1. F on O's site in amorphous Ga-Zn oxide (Ga:Zn = 2:1), at an O site originally bonded to Ga at 1.82 Å, Ga at 1.95 Å, Zn at 1.98 Å, Fermi level at the conduction band minimum, against ½F2 and ½O2: DD-PBE0 (remark: a learned potential made the glass; not checked against measurements; one site in one model) defect formation energy E^f[X^q] for q = +1 0.42 eV
2. 4H-carborundum (space group No. 186), platinum interstitial defect (Pt_i), 4H host, defect charge 0: r2SCAN meta-GGA Si Bader charge (one atom, 2.5 Å from the defect center) 2.72 e, Si Bader charge (one atom, 2.6 Å from the defect center) 2.70 e, Si Bader charge (one atom, 2.8 Å from the defect center) 2.72 e, C Bader charge (one atom, 2.9 Å from the defect center) -2.66 e, average net Bader charge of 2 carbon atoms at a distance of 3.1 Å from the defect centre -2.74 e, average net Bader charge of 2 carbon atoms at a distance of 3.2 Å from the defect centre -2.73 e
3. bilayer of GaSe-type Ga2SSe (S-Ga-Ga-Se from the bottom) on H-MoTe2 in AbA CbbC stacking, stacking written from the bottom layer up, anion sites capitalized, lattice mismatch fully accommodated by strain: optB86b-vdW (remark: not checked against measurements; sensitive to the choice of valence shells) energy relative to AbA BaaB stacking 9.08 meV per unit cell, distance from the top atomic plane of the lower layer to the bottom atomic plane of the upper layer 3.321 angstrom
4. reaction Ni(CH2CHCH2)(Cp)* + H* → Ni(CH2CHCH2)* + CpH* on Ni/Si-terminated NiSi(010) (axes b < a < c): harmonic transition-state theory on optB88-vdW//rev-vdW-DF2 (remark: the same calculation in rev-vdW-DF2 missed its lab check on barriers; the saddle is only one stage's, and another may be higher; DFT didn't follow the whole path) log10 of the forward rate constant in site⁻¹ s⁻¹ at 200 °C and unit coverages 2.7, log10 of the forward rate constant in site⁻¹ s⁻¹ at 300 °C and unit coverages 4.5, log10 of the forward rate constant in site⁻¹ s⁻¹ at 400 °C and unit coverages 5.8, log10 of the backward rate constant in site⁻¹ s⁻¹ at 300 °C and unit coverages -9.4
5. dissociation of adsorbed AlCl3 into adsorbed AlCl2 and Cl on the Ti-covered, Al-terminated Al3Ti(110) surface (17.9 Ti nm⁻²), A = 1.4 nm²: harmonic transition-state theory on rev-vdW-DF2 (remark: this method missed its lab check on clean surfaces' barriers; the surface itself rearranges; the program warned about an electronic state; may be too fast, as any rise to the separated fragments isn't counted) log10 of the reactive sticking coefficient at 300 °C 0.0
6. HfZrO4 (space group Pc), N on O's site next to Y on Hf's site, polar orthorhombic phase, Hf and Zr in alternate (001) planes, charge +2, on the O site with 2 Zr at 2.04 to 2.16 Å and 1 Hf at 2.13 Å: r2SCAN meta-GGA O Bader charge (one atom, 2.7 Å from the defect center) -1.35 e, O Bader charge (one atom, 2.8 Å from the defect center) -0.90 e, O Bader charge (one atom, 2.9 Å from the defect center) -1.33 e, O Bader charge (one atom, 3.0 Å from the defect center) -1.34 e, O Bader charge (one atom, 3.2 Å from the defect center) -1.34 e, O Bader charge (one atom, 3.3 Å from the defect center) -1.32 e
7. α-cristobalite SiO2(101) with 2.4 OSiMe3 and 2.4 OH per nm², band of the antisymmetric Si-C stretch of CH3 bonded to Si (mixed with the rock of CH3 bonded to Si; motion of the slab's own bonds; one mode per cell) at the reacting site before the step O-H* + HfCl4 → O-HfCl3* + HCl, 1.6 nm² cell: rev-vdW-DF2 (remark: one of several forms of this termination) mean bond length ⟨r⟩ of the stretching bonds 1.869 angstrom
8. bare (111)-oriented iridium surface, ordered monolayer of the thiol C7H8S (R-SH → RS* + ½ H2, R = benzyl), 4.49 molecules per square nanometre, with 2 in the computational cell: optB88-vdW on rev-vdW-DF2 geometries (remark: this kind of calculation missed its lab check; such changes were mostly too negative; noisy by about 0.05 eV) work function shift ΔΦ on coating -1.97 eV